Crystal; System; Method; Remark; Result
gas-phase reaction AlH(CH3)F → Al(CH3) + HF; -; PBE0-D3(BJ); the same calculation in ωB97M-V missed its lab check on main-group barriers; "activation enthalpy at 298 K (one step) 312.7 kJ/mol; activation entropy at 298 K and 1 bar (one step) 1 J/(mol K)"
gas-phase reaction Al(EtCp)Cl2 → Al(CH3)Cl2 + cyclo[C(CH2)CHCHCHCH]; -; rev-vdW-DF2//PBE0-D3(BJ); "the same calculation in ωB97M-V missed its lab check on main-group barriers; a bond opens before this saddle, over an unknown barrier"; activation enthalpy at 298 K (one step) 175.0 kJ/mol
gas-phase reaction SiH3(NEt2) + HF → SiH2F(NEt2) + H2; -; ωB97M-V//PBE0-D3(BJ); "not checked against measurements; the barrier from the reactants' complex may be much higher"; "activation enthalpy at 298 K (one step, from separated reactants) 93.1 kJ/mol; Gibbs energy of activation at 298 K and 1 bar (one step, from separated reactants) 139 kJ/mol; Gibbs energy of activation at 500 K and 1 bar (one step, from separated reactants) 171 kJ/mol; Gibbs energy of activation at 700 K and 1 bar (one step, from separated reactants) 202 kJ/mol"
gas-phase reaction VEt4 + H2O → VEt3(OH) + C2H6; -; ωB97M(2)//PBE0-D3(BJ); "not checked against measurements; the barrier from the reactants' complex may be much higher"; activation enthalpy at 298 K (one step, from separated reactants) 27.3 kJ/mol
gas-phase reaction Rh(iPr-amd)(CO)2 + NH3 → Rh(NH2)(CO)2 + HiPr-amd; iPr-amd: N,N'-diisopropylacetamidinato; ωB97M-V//PBE0-D3(BJ); "not checked against measurements; the saddle lies below the separated products; the barrier from the reactants' complex may be much higher"; "activation enthalpy at 298 K (one step, from separated reactants) 11.4 kJ/mol; Gibbs energy of activation at 298 K and 1 bar (one step, from separated reactants) 62 kJ/mol; Gibbs energy of activation at 500 K and 1 bar (one step, from separated reactants) 95 kJ/mol; Gibbs energy of activation at 700 K and 1 bar (one step, from separated reactants) 128 kJ/mol"
gas-phase protolysis CoCp(CO)2 + HCl → CoCl(CO)2 + CpH; -; ωB97M-V//ωB97X-D3(BJ); this method missed its lab check on activation energies; activation enthalpy at 298 K (from separated reactants, singlet path) 116.2 kJ/mol
gas-phase reaction BiH2(SMe) → BiH + MeSH; -; CCSD(T)//PBE0-D3(BJ); "not checked against measurements; the products need a change of spin"; activation enthalpy at 298 K (one step) 114.7 kJ/mol
gas-phase reaction Sn(OEt)4 + NH3 → Sn(NH2)(OEt)3 + EtOH; -; CCSD(T)//PBE0-D3(BJ); "not checked against measurements; the saddle lies below the separated products; the barrier from the reactants' complex may be much higher"; activation enthalpy at 298 K (one step, from separated reactants) 9.9 kJ/mol